gaseous Co(acac)2⁻, triplet, anion of: bis(acetylacetonato)cobalt
functional: B2GP-PLYP-D3(BJ)//ωB97X-D3(BJ)
remark: a ground state's spin is unsure; spin-contaminated; an electronic state is unsure
electronic spin-state splitting E_quintet − E_triplet: -0.75 eV

wurtzite GaN with B on 8.33% of the cation sites, (0001) film at +3% biaxial strain, one quasi-random Ga44B4N48 cell
functional: r2SCAN+rVV10
remark: not checked against measurements
stiffened longitudinal acoustic velocity along c: 8.02 km s⁻¹

bromine adatom on a free-standing trigonal-prismatic (2H) WS2 monolayer
functional: HSE06
remark: such sites, shapes and spins missed their lab check
h_Br above the outer atomic plane (q = 0): 2.65 angstrom
atomic charge of Br by Bader partitioning, total charge 0: -0.22 e
total magnetic moment (spin only) in charge state -1: 0.0 μB
minimum Br–S distance for defect charge -1: 3.24 angstrom
h_Br above the outer atomic plane (q = -1): 2.69 angstrom
atomic charge of Br by Bader partitioning, total charge -1: -0.71 e

gas-phase dissociation TeMe(NCO)⁻ → TeMe + NCO⁻
functional: ωB97M-V//ωB97X-D3(BJ)
remark: not checked against measurements
dissociation energy (T = 0 K): 0.44 eV

the gas-phase dissociation Mo(O)H2⁻ → Mo(O)H + H⁻
functional: ωB97M-V//ωB97X-D3(BJ)
remark: not checked against measurements; a ground state's spin is unsure
dissociation energy (T = 0 K): 3.63 eV

InAs (space group F-43m), Na interstitial at the (111) CTB, a rotation twin, charge +1
functional: PBEsol on r2SCAN geometries
remark: not checked against measurements
minimum segregation energy over sites in the planar fault, for the side of the polar fault on which the defect has the lower energy, negative if bound to the fault: -0.284 eV

pseudomorphic Si0.5Ge0.5(001)-2×1 on the Si lattice (−2.0% strain), with co-adsorbed H on sites surrounding the reaction site, reaction SiH2Cl2(g) → SiH2Cl* + Cl* (dissociative adsorption) at the two atoms of one dimer (bare Si and bare Si), 2.36 nm² cell
functional: transition-state theory on rev-vdW-DF2//r2SCAN+rVV10
remark: r2SCAN+rVV10 missed its lab check on barriers; one random arrangement of the alloy
decadic logarithm of the rate per available site in 1/s, from the gas phase over the barrier, at 1 Torr and 400 °C: 2.5
decadic logarithm of the rate per available site in 1/s, from the gas phase over the barrier, at 1 Torr and 600 °C: 2.2
decadic logarithm of the rate per available site in 1/s, from the gas phase over the barrier, at 1 Torr and 800 °C: 2.1
decadic logarithm of the rate per available site in 1/s, from the gas phase over the barrier, at 1 Torr and 1000 °C: 2.1
log10[k(400 °C)/s⁻¹], starting from the adsorbed state: 10.9
log10[k(600 °C)/s⁻¹], starting from the adsorbed state: 11.1

gas-phase reaction Co(acac)2 → Co(acac)(CH3) + CH3C(O)CHCO, acac: acetylacetonate
functional: RPBE//PBE0-D3(BJ)
remark: the same calculation in ωB97M-V missed its lab check on main-group barriers; the saddle lies below the separated products; a bond opens before this saddle, over an unknown barrier
ΔH‡(298 K), single step: 206.6 kJ mol⁻¹